[r²SCAN molecular dynamics] cubic C (Fd-3m), carbon recoil atom, 184-atom cell, T = 0 K, struck atom bound to 4 C atoms, initial momentum tilted about 3° from [110] and 37° from the direction of a bonding partner, C atom 2.5 Å forward along the recoil axis at a lateral offset of 0.1 Å (remark: not checked against measurements; run without spin, though a magnetic state lies lower): energy stored in the relaxed damage (after a recoil of 61.6 eV) = 25.61 eV
[r²SCAN-D4//ωB97X-D3(BJ)] gas-phase dissociative electron attachment e⁻ + WCl5(NCMe) → WCl4(NCMe)⁻ + Cl, NCMe: acetonitrile (remark: not checked against measurements): thermochemical threshold energy at 0 K = 1.02 eV
[transition-state theory on optB88-vdW//r²SCAN+rVV10] a-Al2O3 (7.2 OH/nm²), trimethylgallium adsorbed on a full inhibitor layer of (dimethylamino)trimethylsilane (bound by SiMe3(NMe2) + H* → SiC3H9* + C2H7N; 2.7 per nm²), less one molecule per cell,, surface cell area 1.11 nm² (remark: not checked against measurements; one patch of a glass that a learned potential made; the slab has a lower form; with estimated vibrations): Arrhenius activation energy of molecular desorption (250 °C) = 1.30 eV, log10 of the rate constant of molecular desorption in s⁻¹ (150 °C) = 4.3, log10 of the rate constant of molecular desorption in s⁻¹ (250 °C) = 7.3, log10 of the rate constant of molecular desorption in s⁻¹ (350 °C) = 9.3
[PBEsol ΔSCF on r²SCAN+rVV10 geometries] dried a-SiO2 slab with a free OH coverage of 1.4 nm⁻² and strained Si exposed at the surface, C atom (bonded to 3 H and C; 2.2 Å above the adsorbate-free surface's top heavy atom) of intact adsorbed iPrOH, at a coverage of 0.69/nm² (remark: not checked against measurements; one small patch, and a learned potential made the glass; the surface is metastable, as it has a lower form; at best metastable, as a reacted form is lower): core-level C 1s binding-energy shift (relative to C bonded to 3 H and C in gaseous iPrOH) = 1.17 eV
[r²SCAN+rVV10] ZrO2 in the polar orthorhombic Pca2_1 phase, (001) thin film, -2% biaxial misfit strain, collective polarization reversal passing through the tetragonal structure (remark: not checked against measurements): switching barrier = 46.6 meV per formula unit, spontaneous polarization (half the charge switched along c) = 60.7 μC/cm²
[r²SCAN on HSE06 geometries] wurtzite GaN (P63mc), Al on Ga's site next to interstitial N, charge 0, spin 1/2, about C1 symmetry, nucleus: Ga with 4 N at 1.91 to 1.95 Å, 5.38 Å from the atom with the most spin: quadrupole coupling eQVzz/h of ⁶⁹Ga = 6.31 MHz, net spin on the atom (in its Voronoi cell) = 0.002 electrons
[r²SCAN ΔSCF] zinc-blende SiGe (F-43m), antimony atom occupying a silicon lattice site (Sb_Si), an ordered alloy, charge +1, atom: Ge with 3 Si at 2.39 Å and 1 Sb at 2.61 Å, 2.6 Å from the defect (remark: such values missed their lab check; one k-point can split like atoms by about 0.3 eV): core-level Ge 2p binding-energy shift (relative to the perfect crystal) = 0.51 eV, initial-state part of the Ge 2p shift (relative to the perfect crystal) = 0.54 eV, final-state (screening) part of the Ge 2p shift (relative to the perfect crystal) = -0.03 eV
[RPBE//rev-vdW-DF2] the reaction Ti(NH3)(Cp)* → Ti(Cp)* + NH3* on N/Ti-terminated TiN(100) (remark: the saddle has no imaginary mode on a rigid slab): activation barrier from the adsorbed reactant = 0.24 eV
[LAK on r²SCAN geometries] gallium zinc oxide (amorphous, 1 Ga per 5 Zn), H atom (neighbours Zn at 1.78 Å (which has 3 O), Zn at 1.83 Å (3 O), Zn at 1.93 Å (3 O); nearest O at 2.91 and 2.98 Å) at an O vacancy holding one H (charge +1; as H on metal; the missing O was bonded to 4 Zn; nearest metals Zn at 1.8 Å, Zn at 1.9 Å, Zn at 1.9 Å, Zn at 2.7 Å and Ga at 3.8 Å) (remark: such values missed their lab check, which had only other elements; a learned potential made the glass): quadrupole coupling C_Q of ²H = -0.037 MHz, field-gradient asymmetry η = 0.25
[DFT (r2SCAN)] rutile SnO2 (P42/mnm), interstitial Ta: Bader charge of the Ta atom (defect charge +5) = 2.95 e, Bader charge of the Ta atom (defect charge +3) = 2.63 e
[r²SCAN+rVV10] bare Ru(0001) slab, reaction CF3C2H4SH → C3H4F3S* + H* (by C-H scission), surface cell area 1.01 nm²: Bader charge of the reacting Ru atom at the transition state = 0.06 e, Bader charge of the reacting C atom at the transition state = -0.22 e, Bader charge of the reacting H atom at the transition state = 0.00 e
[PBE0-D3(BJ)] gas-phase reaction MoO2I → MoO2 + I (remark: not checked against measurements): reaction enthalpy at 298 K = 308.2 kJ/mol, reaction entropy at 298 K and 1 bar = 117 J/(mol K)
[optB88-vdW//rev-vdW-DF2] reaction W((CH3)3CN)2(N(CH3)2)* → W((CH3)3CN)2* + N(CH3)2* on Si-terminated tetragonal WSi2(112) (remark: the same calculation in rev-vdW-DF2 missed its lab check; the barrier may be too low, as DFT didn't follow the whole path): activation barrier from the adsorbed reactant = 0.31 eV
[a collision-limit estimate on r²SCAN-D4//PBE0-D3(BJ)] gas-phase reaction NbF4(NEt2) → NbF4 + NEt2 (remark: not checked against measurements): log10 of an upper bound on the high-pressure rate constant in s⁻¹ (200 °C) = -13.0, log10 of an upper bound on the high-pressure rate constant in s⁻¹ (300 °C) = -7.3, log10 of an upper bound on the high-pressure rate constant in s⁻¹ (400 °C) = -3.2
[hybrid DFT (HSE06)] 4H-SiC (P63mc), P on C's site next to interstitial H, 4H polytype, charge +1, spin 1/2, on the hexagonal site of C, about Cs symmetry, nucleus: Si with 3 C at 1.85 to 1.86 Å, 1 H at 1.95 Å and 1 P at 2.16 Å, 1.95 Å from the atom with the most spin (remark: this charge is never the stable one; the isotropic part lacks core polarization): isotropic ²⁹Si hyperfine coupling a = -62.7 MHz, axial ²⁹Si hyperfine coupling b (A∥ = a + 2b) = -4.13 MHz
[DFT (r2SCAN)] amorphous mixed oxide of indium, gallium and zinc in the atomic proportions 1:3:6, O atom (bonded to 1 Ga and 3 Zn; 3.24 Å from the defect) at an O vacancy (charge 0; the missing O was bonded to 1 Ga and 3 Zn; nearest metals Zn at 1.4 Å, Zn at 1.6 Å, Zn at 2.0 Å, Ga at 2.5 Å and Zn at 2.9 Å) (remark: such values missed their lab check; a learned potential made the glass): quadrupole coupling C_Q of ¹⁷O = -4.94 MHz, field-gradient asymmetry η = 0.47